formula & symmetry & case & theory & calculated direct gap Eg,dir [eV] \\
\hline
hafnium tin sulfide (HfSnS₄) & P3m1 & +1.5% biaxial strain in the (0001) plane, other dimensions held & evGW0@r2SCAN & 2.981 \\